Computed values

- (101) face of alpha-cristobalite SiO2 carrying 4.9 hydroxyls per square nanometre as single silanols, Y atom (in C10H10Y; bonded to 10 C, and to 2 O of the surface) of the adsorbed product of the step O-H* + YCp3 → O-Y(C5H5)2* + CpH, coverage 0.61 per nm²: HSE06 ΔSCF on r2SCAN+rVV10 geometries (remark: not checked against measurements; the product may have lower forms; less sure for a transition metal in a compound) core-level Y 3d5/2 binding-energy shift (relative to Y bonded to 15 C in gaseous YCp3) -0.26 eV